Calculated properties

Compound & Theory & Remark & Energy barrier for passing through the monolayer from the landing site [eV] \\
\hline
one copper atom on a suspended hexagonal BN single layer with one boron monovacancy & r²SCAN+rVV10 & not checked against measurements; assumes that the spin changes freely; leaving the opening costs more & 0.66 \\